First-principles data

With PET-MAD-S 1.6 (machine-learned potential), we obtain for In₃NPAs [#156] an isotropic shear modulus μ (Hill approximation) of 30.60 GPa, a VRH-averaged elastic modulus E of 80.80 GPa, a second-order elastic constant C11 of 118.7 GPa, a second-order elastic constant C12 of 51.54 GPa, a second-order elastic constant C13 of 46.66 GPa and a second-order elastic constant C33 of 148.8 GPa.
Calculations on BaSrRu₂O₆ [#225] with SevenNet-0 (machine-learned potential) yield an isotropic shear modulus μ (Hill approximation) of 52.90 GPa, a VRH-averaged elastic modulus E of 141.2 GPa, a second-order elastic constant C11 of 196.2 GPa, a second-order elastic constant C12 of 115.4 GPa, a second-order elastic constant C44 of 63.36 GPa and a ν_VRH of 0.335.
With PET-OMat-S (machine-learned potential), we obtain for Sc₂InAl₃N₆ [#8] an isotropic shear modulus μ (Hill approximation) of 119.1 GPa, a VRH-averaged elastic modulus E of 294.9 GPa, a ν_VRH of 0.238, a polycrystalline P-wave velocity of 8.368 km/s, a S-wave velocity of the polycrystalline material of 4.906 km/s and a θ_D from the mean sound velocity of 743.3 K.
With SevenNet-0 (machine-learned potential), we obtain for NbMoNi6 [P-6m2] an isotropic shear modulus μ (Hill approximation) of 56.41 GPa, a VRH-averaged elastic modulus E of 155.3 GPa, a second-order elastic constant C11 of 296.6 GPa, a second-order elastic constant C12 of 184.7 GPa, a second-order elastic constant C13 of 155.3 GPa and a second-order elastic constant C33 of 306.4 GPa.
With PET-OMat-S (machine-learned potential), we obtain for CoPdSi2 [P4mm] an isotropic shear modulus μ (Hill approximation) of 64.98 GPa, a VRH-averaged elastic modulus E of 173.1 GPa, a ν_VRH of 0.332, a polycrystalline P-wave velocity of 6.015 km/s, a S-wave velocity of the polycrystalline material of 3.016 km/s and a θ_D from the mean sound velocity of 429.7 K.
With EAM (force field), we obtain for TiAgAl [P3m1] an isotropic shear modulus μ (Hill approximation) of 22.77 GPa, a VRH-averaged elastic modulus E of 62.75 GPa, a second-order elastic constant C11 of 134.6 GPa, a second-order elastic constant C12 of 74.28 GPa, a second-order elastic constant C13 of 58.18 GPa and a second-order elastic constant C33 of 122.8 GPa.
Calculations on Cd4SSeTe2 [P3m1] with PET-OMat-S (machine-learned potential) yield an isotropic shear modulus μ (Hill approximation) of 14.28 GPa, a VRH-averaged elastic modulus E of 38.29 GPa, a second-order elastic constant C11 of 59.96 GPa, a second-order elastic constant C12 of 32.23 GPa, a second-order elastic constant C13 of 27.18 GPa and a second-order elastic constant C33 of 67.92 GPa.
Calculations on ordered In₀.₅Ga₀.₅Se [#187] with r²SCAN+D3(BJ) yield an isotropic shear modulus μ (Hill approximation) of 18.38 GPa, a VRH-averaged elastic modulus E of 46.37 GPa, a second-order elastic constant C11 of 84.92 GPa, a second-order elastic constant C12 of 24.80 GPa and a second-order elastic constant C13 of 11.40 GPa.